First-principles data

isolated O adatom on the bare NiAl(110) surface
functional: r2SCAN+rVV10
nearest-neighbor Al distance at the saddle point of the minimum-barrier hop: 1.73 Å
height above the topmost atom of the clean surface at the saddle point of the lowest-barrier hop: 1.10 Å
atoms-in-molecules (AIM) charge at the saddle point of the minimum-barrier hop: -1.35 e
magnitude of the adatom's Hirshfeld magnetic moment (spin only) at the easiest hop's transition state: 0.00 μ_B

S monomer on Al(110)
functional: r2SCAN+rVV10
adatom–Al bond length (shortest) at the most stable site: 2.23 Å
z$_{ad}$ − z$_{top}$(clean) at the lowest-energy site: 1.76 Å
net Bader charge at the lowest-energy adsorption site: -1.52 e
abs(μ$_{spin}$) on the adatom (Hirshfeld, lowest site): 0.00 μ_B